DFT results

Q: What does r2SCAN meta-GGA give for an In atom (bonded to 5 O at 2.10 to 2.21 Å) (the lower in coupling of 2 such) in a-In–Ga–Zn–O with cation ratio In:Ga:Zn = 10:1:1 (defect-free, quenched sample 7) (remark: such values missed their lab check, which had only other elements; a learned potential made the glass; the sign means little, as η is near 1)?
A: The ¹¹⁵In NMR quadrupolar coupling parameter C_Q is -151 MHz and the electric-field-gradient (EFG) asymmetry η is 0.94.

Task: estimate the LAK on r²SCAN geometries result for an In atom (bonded to 6 O; 3.63 Å from the defect) at an O vacancy (charge +2; the missing O was bonded to 2 In and 1 Ga; nearest metals In at 2.1 Å, In at 2.4 Å, Ga at 2.8 Å, Ga at 3.1 Å and Zn at 3.3 Å) in a-In–Ga–Zn–O with cation ratio In:Ga:Zn = 2:3:1 (remark: such values missed their lab check, which had only other elements; a learned potential made the glass; includes a lasting rearrangement of the glass).
Answer: ¹¹⁵In NMR quadrupolar coupling parameter C_Q 314 MHz

Q: What does r2SCAN meta-GGA give for an In atom (bonded to 6 O at 2.06 to 2.35 Å) in indium gallium oxide (amorphous, 3 In per 1 Ga) (defect-free, quenched sample 7) (remark: such values missed their lab check, which had only other elements; a learned potential made the glass)?
A: The ¹¹⁵In NMR quadrupolar coupling parameter C_Q is 135 MHz and the electric-field-gradient (EFG) asymmetry η is 0.22.

Q: What does r2SCAN meta-GGA give for an In atom (bonded to 5 O; 3.64 Å from the defect) at interstitial H (charge -1; as a hydroxyl; nearest metals In at 2.4 Å, In at 2.5 Å, Zn at 2.6 Å, In at 2.7 Å and In at 2.8 Å) in indium zinc oxide (amorphous, 2 In per 1 Zn) (remark: such values missed their lab check, which had only other elements; a learned potential made the glass; it may ionize in a larger cell; metals trap two of the electrons, and in HSE06 such forms are almost never as stable as charge +1; includes a lasting rearrangement of the glass; the sign means little, as η is near 1)?
A: The ¹¹⁵In NMR quadrupolar coupling parameter C_Q is 111 MHz and the electric-field-gradient (EFG) asymmetry η is 0.99.

Q: What does r2SCAN meta-GGA give for an In atom (bonded to 6 O at 2.10 to 2.43 Å) in indium gallium oxide (amorphous, 2 In per 1 Ga) (defect-free, quenched sample 5) (remark: such values missed their lab check, which had only other elements; a learned potential made the glass)?
A: The ¹¹⁵In NMR quadrupolar coupling parameter C_Q is 240 MHz and the electric-field-gradient (EFG) asymmetry η is 0.45.

Task: estimate the HSE06 on r²SCAN geometries result for an In atom (bonded to 4 O; to 5 O without the defect; 2.20 Å from the defect) at an O vacancy holding one H (charge +1; as H on metal; the missing O was bonded to 2 In and 1 Ga; nearest metals Ga at 1.7 Å, In at 2.2 Å, In at 2.3 Å, In at 3.6 Å and In at 3.7 Å) in amorphous In-Ga oxide (In:Ga = 1:1) (remark: such values missed their lab check, which had only other elements; a learned potential made the glass).
Answer: ¹¹⁵In NMR quadrupolar coupling parameter C_Q 284 MHz

Q: What does LAK on r²SCAN geometries give for an In atom (with a share of the trapped electrons; neighbours O at 2.10, 2.20, 2.27, 2.40 and 2.53 Å; nearest metal In at 3.00 Å; 1.9 Å from the defect) at an O vacancy (charge 0; the missing O was bonded to 3 In and 1 Ga; nearest metals In at 1.9 Å, In at 2.1 Å, In at 2.4 Å, Ga at 2.4 Å and Ga at 3.7 Å) in a-In–Ga–Zn–O with cation ratio In:Ga:Zn = 3:2:1 (remark: such values missed their lab check, which had only other elements; a learned potential made the glass; it may ionize in a larger cell; the sign means little, as η is near 1)?
A: The ¹¹⁵In NMR quadrupolar coupling parameter C_Q is 332 MHz and the electric-field-gradient (EFG) asymmetry η is 0.93.

Task: estimate the r2SCAN meta-GGA result for an In atom (bonded to 5 O at 2.09 to 2.19 Å) in indium zinc oxide (amorphous, 1 In per 2 Zn) (defect-free, quenched sample 4) (remark: such values missed their lab check, which had only other elements; a learned potential made the glass).
Answer: ¹¹⁵In NMR quadrupolar coupling parameter C_Q 301 MHz and electric-field-gradient (EFG) asymmetry η 0.43

Task: estimate the r2SCAN meta-GGA result for an In atom (bonded to 6 O at 2.10 to 2.35 Å) in amorphous In2O3 (defect-free, quenched sample 7) (remark: such values missed their lab check, which had only other elements; a learned potential made the glass).
Answer: ¹¹⁵In NMR quadrupolar coupling parameter C_Q -233 MHz and electric-field-gradient (EFG) asymmetry η 0.50

Task: estimate the LAK on r²SCAN geometries result for an In atom (bonded to 6 O; 3.67 Å from the defect) at interstitial H (charge +1; as a hydroxyl; nearest metals In at 2.6 Å, In at 2.6 Å, In at 2.6 Å, Ga at 2.7 Å and In at 2.8 Å) in a-In–Ga–Zn–O with cation ratio In:Ga:Zn = 3:1:1 (remark: such values missed their lab check, which had only other elements; a learned potential made the glass; includes a lasting rearrangement of the glass).
Answer: ¹¹⁵In NMR quadrupolar coupling parameter C_Q -150 MHz

Task: estimate the r2SCAN meta-GGA result for an In atom (bonded to 6 O; 3.92 Å from the defect) at an O vacancy (charge 0; the missing O was bonded to 2 In and 2 Zn; nearest metals In at 1.6 Å, Zn at 1.9 Å, In at 2.2 Å, Zn at 2.7 Å and In at 3.8 Å) in indium zinc oxide (amorphous, 5 In per 1 Zn) (remark: such values missed their lab check, which had only other elements; a learned potential made the glass; it may ionize in a larger cell; the sign means little, as η is near 1).
Answer: ¹¹⁵In NMR quadrupolar coupling parameter C_Q 110 MHz and electric-field-gradient (EFG) asymmetry η 0.98

Task: estimate the LAK on r²SCAN geometries result for an In atom (neighbours O at 2.07, 2.08, 2.08, 2.10 and 2.63 Å; nearest metal Ga at 2.97 Å; 2.81 Å from the defect) at interstitial H (charge +1; as a hydroxyl; nearest metals Ga at 2.3 Å, Ga at 2.4 Å, In at 2.8 Å, Ga at 2.9 Å and In at 3.0 Å) in a-In–Ga–Zn–O with cation ratio In:Ga:Zn = 1:2:1 (remark: such values missed their lab check, which had only other elements; a learned potential made the glass; includes a lasting rearrangement of the glass).
Answer: ¹¹⁵In NMR quadrupolar coupling parameter C_Q -232 MHz and electric-field-gradient (EFG) asymmetry η 0.33